When Mn2Pd4InSn [R-3m] (no spin) is calculated with DFT (LDA) (remark: doubtful: it includes the strain energy of another functional's geometry), the energy relative to the ferromagnetic start is 1413 meV per Mn atom. We ran r2SCAN+rVV10 on Ti2Fe2Rh2GaAl [P-4m2] and found that its theoretical smallest direct gap is 0.233 eV. We ran DFT (LDA) on tristrontium dibismuthide [R-3c] (remark: doubtful: it includes the strain energy of another functional's geometry) and found that its energy relative to the R-3 structure is 119.6 meV/atom. When NaLiNb2Te4 [P-3m1] is calculated with DFT-PBEsol (remark: doubtful), the mean electronic relative permittivity is 14.82 and the long-wavelength refractive index (mean over directions) is 3.849. We ran r2SCAN+D3(BJ) on C4H5N3O5 [P-1] and found that its energy of formation is -0.52 eV/atom. When Nb4Pt3Rh [Pmmm] is calculated with DFT (r2SCAN), the density of states within about 0.2 eV of the Fermi level is 0.612 states/eV per atom. When RhSeSO8 [Cm] (at 2 GPa) is calculated with B3LYP (remark: doubtful: the run may have ended in a false, metastable or unconverged electronic or spin state), the theoretical band gap is 0.00 eV. When omega-phase titanium (+1% uniaxial strain along [0001]) is calculated with DFT-PBEsol, the mean Fermi velocity is 2.332 10⁵ m/s, the energy relative to the unstrained cell is 1.280 meV/atom and the uniaxial stress, positive in tension is 2.329 GPa. When LaSH [P-6m2] (at 6 GPa) is calculated with DFT (LDA), the volume is 16.3 Å³/atom. We ran PBEsol+SOC on Co2NiSn [P4/mmm] (on the lattice of Pd2NiSn) and found that its density of states within about 0.2 eV of the Fermi level is 1.744 states/eV per atom, its largest spin moment on one atom is 1.187 μB and its largest orbital moment on one atom, in size is 0.092 μB. We ran B3LYP on Pb2STe [Amm2] and found that its theoretical band gap is 1.07 eV. When La4Al3In [C2/m] is calculated with rVV10, the density of states within about 0.2 eV of the Fermi level is 0.589 states/eV per atom. When D019 Fe3Ga (+2% uniaxial strain along [0001]) is calculated with TASK, the net moment is 1.90 μB/atom. When FeCoZn [P63/mmc] is calculated with DFT-PBEsol, the energy of formation is 0.08 eV/atom. We ran DFT (r2SCAN) on Fe14AlSn [Cmmm] (+2% biaxial strain in the (010) plane) and found that its net moment is 2.31 μB/atom. We ran PET-OMAD-S (machine-learned potential) on CaAg6Si2 [P4/mmm] (remark: without LO-TO splitting) and found that its top optical phonon is 431 cm-1. We ran DFT (r2SCAN) on La2Cu2Se5 [P42/m] and found that its energy of formation is -1.28 eV/atom. We ran DFT (r2SCAN) on Ca2TiO3F2 [P4/nmm] and found that its energy of formation is -3.69 eV/atom. We ran DFT-PBEsol on V2MnIr9 [P4/mmm] (remark: not the ground state) and found that its bulk modulus is 339 GPa. We ran DFT (r2SCAN) on Ba2IrRhBi2F2 [P-4m2] and found that its density is 9.046 g/cm³, its mean distance to the nearest neighbour is 2.683 Å, its lattice constant a is 4.549 Å, its lattice constant c is 9.100 Å and its mean distance from the Bi site to its 4 nearest neighbours is 2.691 Å. When W4Nb3ReSn4 [Amm2] is calculated with DFT-PBEsol, the energy of formation is -0.01 eV/atom. When AgAsF4 [P4/mmm] is calculated with DFT (LDA), the energy of formation is -1.72 eV/atom. We ran DFT-PBEsol on Mn3Fe4Co [P2/m] (at 15 GPa) and found that its volume is 10.1 Å³/atom. We ran DFT-PBEsol on Co4Pd3Fe2 [C2/m] and found that its net moment is 1.48 μB/atom.